[PBEsol] V4MoPt5 in P4/mmm (remark: without LO-TO splitting): highest-frequency Γ mode without LO–TO splitting = 311 cm-1